r2SCAN+rVV10 run on bare amorphous InGaZnO4, surface O atom (bonded to 2 Ga, and to Cl of the adsorbate; 0.3 Å below the adsorbate-free surface's top heavy atom) beside intact adsorbed Cl2, coverage 0.86 per nm² (remark: one small patch, and a learned potential made the glass; partly dissociated, with a bond stretched by over 18%; at best metastable, as a reacted form is lower) finished: shortest O-Ga bond distance = 1.93 angstrom, max. O-Ga bond distance = 1.95 angstrom, O–Cl bond length to the adsorbate = 1.96 angstrom